Task: estimate the r2SCAN meta-GGA result for NbRuRhSn [I-4m2].
Answer: avg. Im ε_inter for λ from 800 to 2500 nm 29

Task: estimate the r2SCAN+rVV10 result for triclinic C7H12AgBrN2O7S [P-1, #2].
Answer: electric field gradient (EFG) V_zz at bromine nuclei 74.6 ×10²¹ V/m², electric field gradient asymmetry η at the bromine nucleus 0.07, Br quadrupolar coupling constant C_Q (absolute value) 557 MHz and highest-frequency Br NQR line 279 MHz

Q: What does r2SCAN meta-GGA give for the 119Sn Mössbauer spectrum of AgGa11Sn [C2/m]?
A: The tin isomer shift referenced to SnO2 or CaSnO3 is 2.72 mm/s, the Sn Mössbauer ΔE_Q is -1.26 mm/s, the electric field gradient (EFG) V_zz at tin nuclei is 14.4 ×10²¹ V/m² and the electric field gradient asymmetry η at the tin nucleus is 0.58.

Q: What does r2SCAN meta-GGA give for tetragonal SrAl4 [I4/mmm, #139]?
A: The average Sr Bader charge is 1.34 e and the average Al Bader charge is -0.33 e.